First-principles data

crystal & symmetry & system & functional & remark & result \\
\hline
Sc3Pd2Al3Si & P31m, No. 157 & silver dopant on a palladium site (Ag_Pd), 1 out of 12 & OFR2 & - & N(E) within ~0.4 eV of EF 0.479 states/eV per atom \\
purple plague (AuAl2) & Fm-3m, No. 225 & gallium dopant on a gold site (Ga_Au), 12.5% Ga-doped & HSE06 & - & N(E) within ~0.4 eV of EF 0.228 states/eV per atom \\
SrPt3P & C2/m & neutral Pt interstitial, 30-atom cell & HSE06 & - & N(E) within ~0.4 eV of EF 0.223 states/eV per atom \\
PdNiGe & P4/nmm, No. 129 & gold dopant on a palladium site (Au_Pd), 25% Au-doped & HSE06 & - & N(E) within ~0.4 eV of EF 0.302 states/eV per atom \\
PtAg3 & Pm-3m, No. 221 & lithium dopant on a silver site (Li_Ag), 1 out of 24 & r²SCAN & - & N(E) within ~0.4 eV of EF 0.282 states/eV per atom \\
cubic Laves phase HfFe2 & - & tantalum dopant on a hafnium site (Ta_Hf), 25% Ta-doped & r²SCAN & - & N(E) within ~0.4 eV of EF 0.556 states/eV per atom; spin polarisation in the vicinity of the Fermi level -0.32 %; M_tot per cell 14.86 μ_B; max. atomic spin moment ms 2.434 μ_B \\
gamma-Nb4N3 & - & tantalum dopant on a niobium site (Ta_Nb) (5-fold site), 1 out of 20 & PBEsol & - & N(E) within ~0.4 eV of EF 0.397 states/eV per atom \\
Ti2Co3Ni & R-3m, No. 166 & hafnium dopant on a titanium site (Hf_Ti), 1 out of 8 & HSE12 & doubtful: the cells may be in different spin or electronic states, so their differences needn't come from the stated change & N(E) within ~0.4 eV of EF 0.418 states/eV per atom \\
Mo6IrCu & Pm-3 & neutral Mo-on-Ir antisite, 32-atom cell & optB86b-vdW & - & N(E) within ~0.4 eV of EF 0.948 states/eV per atom \\
α-SnO & P4/nmm & P substituting for Sn, 1 in 16 & r2SCAN+rVV10 & - & N(E) within ~0.4 eV of EF 0.081 states/eV per atom \\
YPo & Fm-3m, No. 225 & bismuth dopant on a polonium site (Bi_Po), 6.25% Bi-doped & PBEsol & - & N(E) within ~0.4 eV of EF 0.654 states/eV per atom \\
paramontroseite VO2 & Pnma & Cl substituting for O (site 1 of 2), 1 in 16 & r²SCAN & - & N(E) within ~0.4 eV of EF 0.396 states/eV per atom; spin polarisation in the vicinity of the Fermi level 99.79 %; M_tot per cell 9 μ_B; max. atomic spin moment ms 1.363 μ_B \\
Ta3Mn & Pm-3n & neutral Mn-on-Ta antisite, 32-atom cell & HSE06 & - & N(E) within ~0.4 eV of EF 0.710 states/eV per atom \\
Pt3Ni2CuAl6 & P2/m, No. 10 & iron dopant on a nickel site (Fe_Ni), 1 out of 4 & SOGGA & - & N(E) within ~0.4 eV of EF 0.392 states/eV per atom; spin polarisation in the vicinity of the Fermi level -2.54 %; max. atomic spin moment ms 0.977 μ_B \\
HfNb2TiO8 & Pm, No. 6 & neutral niobium vacancy defect (Vac_Nb) (site 2 of 2), supercell of 24 atoms & SOGGA & - & N(E) within ~0.4 eV of EF 0.630 states/eV per atom \\
Pd3Pb2Se2 & R-3m & - & LDA & - & N(E) within ~0.4 eV of EF 0.383 states/eV per atom \\
Co2Al5 & P6_3/mmc, No. 194 & - & HSE06 & - & N(E) within ~0.4 eV of EF 0.146 states/eV per atom \\
Rb2LiVF6 & Fm-3m, No. 225 & nickel dopant on a vanadium site (Ni_V), 1 out of 4 & LDA & doubtful: the average over energy may be far from the value at the Fermi level itself, and can even change the other way & N(E) within ~0.4 eV of EF 0.353 states/eV per atom \\
MnNi6Cd & P4/mmm, No. 123 & - & r²SCAN & - & N(E) within ~0.4 eV of EF 0.776 states/eV per atom; spin polarisation in the vicinity of the Fermi level -48.30 %; max. atomic spin moment ms 3.602 μ_B \\
NiAs-type TiSe & P6_3/mmc, No. 194 & cadmium dopant on a titanium site (Cd_Ti), 1 out of 18 & r²SCAN & - & N(E) within ~0.4 eV of EF 0.745 states/eV per atom \\
Sc3Au3ZnSn2 & Amm2, No. 38 & - & r²SCAN & - & N(E) within ~0.4 eV of EF 0.384 states/eV per atom \\
LuLaO2 & R-3m, No. 166 & neutral hydrogen interstitial (H_i), supercell of 28 atoms & v2-sregTM & - & N(E) within ~0.4 eV of EF 0.243 states/eV per atom \\
Cu2C3S3 & P-1, No. 2 & rhodium dopant on a sulfur site (Rh_S) (site 1 of 3), 1 out of 12 & LDA & - & N(E) within ~0.4 eV of EF 0.300 states/eV per atom \\
Y3ZrRh4 & P4/mmm & - & PBEsol & - & N(E) within ~0.4 eV of EF 0.603 states/eV per atom \\
Ti2In & I4/mmm, No. 139 & - & PBEsol & - & N(E) within ~0.4 eV of EF 0.996 states/eV per atom \\
BaSrNiBiO6 & I-4m2, No. 119 & - & vdW-DF-C09 & - & N(E) within ~0.4 eV of EF 0.679 states/eV per atom \\
Mg2CuGa8 & Cmmm, No. 65 & - & LDA & - & N(E) within ~0.4 eV of EF 0.356 states/eV per atom \\
Ta2TiC2Si & I4mm, No. 107 & neutral silicon vacancy defect (Vac_Si), supercell of 30 atoms & HSE06 & - & N(E) within ~0.4 eV of EF 0.298 states/eV per atom \\
HfCoNiSi3 & R3m & Pt substituting for Ni, 1 in 4 & OFR2 & doubtful: the average over energy may be far from the value at the Fermi level itself, and can even change the other way & N(E) within ~0.4 eV of EF 0.361 states/eV per atom \\
SrPd4In6 & I-42m & Zn substituting for Pd, 1 in 12 & r2SCAN+SOC & - & N(E) within ~0.4 eV of EF 0.382 states/eV per atom \\
NbWPtAl5 & Pmm2 & - & r²SCAN & - & N(E) within ~0.4 eV of EF 0.407 states/eV per atom \\
HfN & P6_3/mmc, No. 194 & carbon dopant on a nitrogen site (C_N), 1 out of 24 & PBEsol & - & N(E) within ~0.4 eV of EF 0.243 states/eV per atom \\